[DFT (r2SCAN)] Rb2Pu(BO3)2 (No. 166): nearest-neighbour bond length d(B–O) = 1.38 Å, nearest-neighbour bond length d(Pu–O) = 2.24 Å, nearest-neighbour bond length d(Rb–O) = 2.95 Å
[DFT (r2SCAN)] Li5NIBr (No. 44): electron effective mass m_n* (density of states) = 0.36 m_e, effective density of states at the conduction band edge at 300 K = 5.4e+18 per cm³, splitting between the lowest and second-lowest conduction bands = 1.71 eV, hole effective mass m_h* = 7.0 m_e, m_dh* = 12 m_e, effective density of states for holes at T = 300 K = 1e+21 per cm³